TaNbW8Mo2 (P-1) was studied in PBEsol, where its cell volume per atom equals 16 A^3/atom.